When the band of the Si-Si stretch of SiH3 bonded to Si (mixed with the motion of the slab's own bonds; one mode per cell) at the reacting site after the step SiH4(g) → SiH3* + H* (at two bonded surface atoms (bare Si and bare Si)) on H-terminated Si(110) (apart from the reaction site) (1.3 nm² cell) is calculated with rev-vdW-DF2 (remark: not checked against measurements; the product may have lower forms; less sure, as it couples to atoms that were held), the infrared intensity per cell for polarization perpendicular to the surface is 0.1 km/mol.